r²SCAN gives the F_{O}-Ge_{In} associate in bixbyite indium oxide [Ia-3, cubic] a minimum computed energy of the pair at 3.83 Å relative to the pair at its shortest separation (total charge +2) of 0.32 eV, a minimum computed energy of the pair at 4.03 Å relative to the pair at its shortest separation (total charge +2) of 0.30 eV, a minimum computed energy of the pair at 4.28 Å relative to the pair at its shortest separation (total charge +2) of 0.27 eV, a minimum computed energy of the pair at 4.3 Å relative to the pair at its shortest separation (total charge +2) of 0.25 eV, a minimum computed energy of the pair at 4.31 Å relative to the pair at its shortest separation (total charge +2) of 0.31 eV and a minimum computed energy of the pair at 4.34 Å relative to the pair at its shortest separation (total charge +2) of 0.32 eV.

r²SCAN gives the Hf_{Al}-Zn_{Al} associate in wurtzite aluminum nitride [P6_3mc, hexagonal] a minimum computed energy of the pair at 4.37 Å relative to the pair at its shortest separation (total charge 0) of 0.23 eV.

r²SCAN predicts that the Ba_{Hf}-Ca_{Hf} associate in baddeleyite-type hafnium oxide has a minimum computed energy of the pair at 4.54 Å relative to the pair at its shortest separation (total charge -4) of -0.05 eV.

r²SCAN gives the O_{N}-Si_{Ga} associate in hexagonal gallium nitride a minimum computed energy of the pair at 3.23 Å relative to the pair at its shortest separation (total charge +2) of -0.38 eV, a minimum computed energy of the pair at 3.73 Å relative to the pair at its shortest separation (total charge +2) of -0.41 eV, a minimum computed energy of the pair at 3.74 Å relative to the pair at its shortest separation (total charge +2) of -0.39 eV and a minimum computed energy of the pair at 4.54 Å relative to the pair at its shortest separation (total charge +2) of -0.43 eV.

r²SCAN predicts that the S_{O}-Zr_{Ga} associate in β-gallium oxide [C2/m, monoclinic] has a minimum computed energy of the pair at 3.53 Å relative to the pair at its shortest separation (total charge +1) of -0.67 eV, a minimum computed energy of the pair at 3.65 Å relative to the pair at its shortest separation (total charge +1) of -0.80 eV and a minimum computed energy of the pair at 4.4 Å relative to the pair at its shortest separation (total charge +1) of -0.43 eV.

r²SCAN predicts that Al on Si's site next to Mg on Si's site in beta-Si3N4 [P63/m] has a minimum computed energy of the pair at 3.89 Å relative to the pair at its shortest separation (total charge -3) of -0.67 eV.

r²SCAN gives B on Ge's site next to Sb on Ge's site in diamond-cubic Ge [Fd-3m] a minimum computed energy of the pair at 4.01 Å relative to the pair at its shortest separation (total charge 0) of 0.12 eV, a minimum computed energy of the pair at 4.71 Å relative to the pair at its shortest separation (total charge 0) of 0.19 eV and a minimum computed energy of the pair at 5.68 Å relative to the pair at its shortest separation (total charge 0) of 0.21 eV.

r²SCAN predicts that the Zn_{Si}-V_{Si} associate in silicon-I has a minimum computed energy of the pair at 4.52 Å relative to the pair at its shortest separation (total charge -2) of 1.54 eV and a minimum computed energy of the pair at 5.45 Å relative to the pair at its shortest separation (total charge -2) of 1.55 eV.